Simulation summary

r²SCAN+SOC predicts that RhTi₂ in I4/mmm, No. 139 (cell and coordinates from the r²SCAN meta-GGA) has a product ρλ of resistivity and mean free path (constant mean free path, along a) of 12.9 ×10⁻¹⁶ Ω m², a product ρλ of resistivity and mean free path (constant mean free path, along c) of 22.2 ×10⁻¹⁶ Ω m² and a product ρλ of resistivity and mean free path (constant mean free path, from the conductivity's mean over directions) of 15.0 ×10⁻¹⁶ Ω m².
optB88-vdW//rev-vdW-DF2 gives the elementary step CH₃CH₂CHC* + * → CH₃CHCHC* + H* on tetragonal WSi₂(112) with Si termination (remark: the same calculation in rev-vdW-DF2 missed its lab check) an activation barrier from the adsorbed reactant of 0.51 eV.
ωB97M-V/SMD//B3LYP-D4 predicts that the reaction HCl + Sn(OH)₂(CH₃)(OSn(OH)₂(CH₃)) → SnCl(OH)₂(CH₃) + Sn(OH)₃(CH₃) in aqueous solution (1 mol dm⁻³ in pure water, undissociated forms, no explicit solvent) (remark: checked against only a few measurements) has a Gibbs energy of reaction at 25 °C of -75.0 kJ/mol and an electronic energy of reaction of -53.9 kJ/mol.
rev-vdW-DF2 predicts that the sublimation Al2(dmae)2(Me)4(s) → Al2(dmae)2(Me)4(g) (molecular crystal, space group Pccn, 4 formula units per primitive cell, hypothetical packing copied from the In analogue) (remark: this method missed its lab check on differences between like compounds; probably too high, as the crystal has no thermal expansion or disorder) has a sublimation entropy at 298 K and 1 bar of 237 J/(mol K).